First-principles data

[r²SCAN+U+rVV10] CuRuI6 (space group C2/m, no. 12): formation enthalpy = -0.1 eV/atom